Within PW6B95-D3(BJ)//ωB97X-D3(BJ), the bimolecular gas-phase abstraction step H + ReCl5 → ReCl4 + HCl (remark: the same calculation in ωB97M-V missed its lab check on transition metals' reaction enthalpies; strong spin-orbit coupling is left out) is found to have a reaction enthalpy at 298 K of -162.5 kJ/mol. the gas-phase reaction Si(CH3)3(OC(CH3)(CHC(CH3)(O))) → Si(CH3)3(OC(CH2)(CHC(CH3)(O))) + H was studied in ωB97M-V//PBE0-D3(BJ) (remark: not checked against measurements), where its reaction enthalpy at 298 K equals 371.0 kJ/mol. Within PW6B95-D3(BJ)//ωB97X-D3(BJ), the gas-phase abstraction Ru(Me-amd)2(CO)2 + H → Ru(CH3NC(CH2)NCH3)(Me-amd)(CO)2 + H2 (Me-amd: N,N'-dimethylacetamidinate) (remark: the same calculation in ωB97M-V missed its lab check on transition metals' reaction enthalpies) is found to have a reaction enthalpy at 298 K of -39.3 kJ/mol. the gas-phase reaction SiMe3(nBu) → SiHMe3 + C4H8 (C4H8: 1-butene) was studied in ωB97M(2)//PBE0-D3(BJ) (remark: not checked against measurements), where its reaction enthalpy at 298 K equals 120.9 kJ/mol. the gas-phase reaction SnCl4 + HF → SnFCl3 + HCl was studied in PBE0-D3(BJ) (remark: not checked against measurements), where its reaction enthalpy at 298 K equals 35.5 kJ/mol and its reaction entropy at 298 K and 1 bar equals 15 J/(mol K). the gas-phase reaction P(OEt)3 → P(OH)(OEt)2 + C2H4 was studied in ωB97M-V//PBE0-D3(BJ) (remark: not checked against measurements), where its reaction enthalpy at 298 K equals 61.9 kJ/mol, its Gibbs energy of reaction at 298 K and 1 bar equals 13 kJ/mol, its Gibbs energy of reaction at 500 K and 1 bar equals -23 kJ/mol and its Gibbs energy of reaction at 700 K and 1 bar equals -58 kJ/mol. Within r2SCAN+rVV10//PBE0-D3(BJ), the gas-phase reaction SiF(CH3)3 → Si(CH2)(CH3)2 + HF (remark: not checked against measurements) is found to have a reaction enthalpy at 298 K of 374.1 kJ/mol. the gas-phase reaction Zr(NHMe)(OMe)3 → ZrH(OMe)3 + HN=CH2 was studied in CCSD(T)//PBE0-D3(BJ) (remark: not checked against measurements), where its reaction enthalpy at 298 K equals 192.7 kJ/mol. the gas-phase reaction CH3CH2CH3 → CH3CHCH3 + H was studied in ωB97M(2)//PBE0-D3(BJ) (remark: not checked against measurements), where its reaction enthalpy at 298 K equals 413.2 kJ/mol. Within r2SCAN-D4//PBE0-D3(BJ), the gas-phase reaction AsH2(NEt2) → AsH2(NHEt) + C2H4 (remark: not checked against measurements) is found to have a reaction enthalpy at 298 K of 76.5 kJ/mol. Within ωB97M-V//ωB97X-D3(BJ), the ligand-exchange reaction Co(tmeda)Cl2(g) + BH3(g) → CoH(tmeda)Cl(g) + BH2Cl(g) (tmeda: tetramethylethylenediamine) (remark: not checked against measurements) is found to have a reaction enthalpy at 298 K of 82.0 kJ/mol, a Gibbs energy of reaction at 100 °C and 1 bar of 72.3 kJ/mol, a Gibbs energy of reaction at 200 °C and 1 bar of 69.4 kJ/mol, a Gibbs energy of reaction at 300 °C and 1 bar of 66.4 kJ/mol and a Gibbs energy of reaction at 400 °C and 1 bar of 63.3 kJ/mol. the gas-phase reaction TiCp2Cl2 + H2O → TiCp2Cl(OH) + HCl was studied in PBE0-D3(BJ) (remark: not checked against measurements), where its reaction enthalpy at 298 K equals 48.2 kJ/mol and its reaction entropy at 298 K and 1 bar equals 0 J/(mol K). Within r2SCAN-D4//ωB97X-D3(BJ), the gas-phase reaction Ru(C2H5)Cp(CO) + SiH3OH → RuH(OSiH3)(C2H5)Cp(CO) (second reactant: a molecular model of a lone silanol, in its smallest model; surface modeled: silica) (remark: not checked against measurements; a species has a lower, rearranged form) is found to have a reaction enthalpy at 298 K of 16.8 kJ/mol. the vapor-phase ligand metathesis of TiBr4 with SiH(CH3)3 giving TiHBr3 and SiBr(CH3)3 was studied in r2SCAN-D4//ωB97X-D3(BJ) (remark: not checked against measurements), where its reaction enthalpy at 298 K equals 76.8 kJ/mol. the gas-phase reaction Si(OCH3)3(CH2CH2CH3) + cyclo[CH2SiH2CH2SiH2] → Si(OCH3)2(CH2CH2CH3)(CH2SiH2CH2SiH2OCH3) (second reactant: a molecular model of a carbosilane ring of two Si; surface modeled: a low-k organosilicate) was studied in PW6B95-D3(BJ)//ωB97X-D3(BJ) (remark: not checked against measurements), where its reaction enthalpy at 298 K equals -78.1 kJ/mol. the gas-phase reaction Hf(CH3O)(MeCp)2(CH3) + B(OH)(OSiH3)2 → Hf(OB(OSiH3)2)(MeCp)2(CH3) + CH3OH (second reactant: a molecular model of boron's hydroxyl; surface modeled: silica) was studied in r2SCAN-D4//ωB97X-D3(BJ) (remark: not checked against measurements), where its reaction enthalpy at 298 K equals -21.0 kJ/mol.